Computed values

decomposition of MoNCl2* to MoCl2* + N* on the Mo/N-terminated (001) surface of β-Mo2N
functional: harmonic transition-state theory on r2SCAN+rVV10//rev-vdW-DF2
remark: the same calculation in rev-vdW-DF2 missed its lab check on barriers; the saddle has no imaginary mode on a rigid slab; an earlier saddle may be higher
log10 of the forward rate constant in s⁻¹ (200 °C): -0.5
log10 of the forward rate constant in s⁻¹ (300 °C): 1.9
log10 of the forward rate constant in s⁻¹ (400 °C): 3.6
log10 of the backward rate constant in s⁻¹ (300 °C, per site at unit coverages): 1.5

the reaction CH3OH* → CH3O* + H* on Mo(110)
functional: harmonic transition-state theory on optB88-vdW//rev-vdW-DF2
remark: the same calculation in rev-vdW-DF2 missed its lab check on barriers
log10 of the forward rate constant in s⁻¹ (200 °C): 11.2
log10 of the forward rate constant in s⁻¹ (300 °C): 11.4
log10 of the forward rate constant in s⁻¹ (400 °C): 11.6
log10 of the backward rate constant in s⁻¹ (300 °C, per site at unit coverages): -2.4
log10 of the reaction probability per collision from the gas (300 °C): 0.0

reaction Ru(CH3NC(CH3)NCH2)(Me-amd)* → Ru(Me-amd)* + CH3NC(CH3)NCH2* on Al-terminated RuAl(100), Me-amd: N,N'-dimethylacetamidinate
functional: harmonic transition-state theory on r2SCAN+rVV10//rev-vdW-DF2
remark: the same calculation in rev-vdW-DF2 missed its lab check on barriers; the barrier may be far too high, as the path may not begin at the reactant's lowest pose
log10 of the forward rate constant in s⁻¹ (200 °C): -2.9
log10 of the forward rate constant in s⁻¹ (300 °C): 0.0
log10 of the forward rate constant in s⁻¹ (400 °C): 2.0
log10 of the backward rate constant in s⁻¹ (300 °C, per site at unit coverages): 4.6

elementary step Ru(CH2CHCH2)(CH2CHCH)* + * → Ru(CH2CHCH2)* + CH2CHCH* on Ru(0001)
functional: harmonic transition-state theory on r2SCAN+rVV10//rev-vdW-DF2
remark: the same calculation in rev-vdW-DF2 missed its lab check on barriers
log10 of the forward rate constant in s⁻¹ (200 °C): 7.3
log10 of the forward rate constant in s⁻¹ (300 °C): 8.5
log10 of the forward rate constant in s⁻¹ (400 °C): 9.3
log10 of the backward rate constant in s⁻¹ (300 °C, per site at unit coverages): 8.7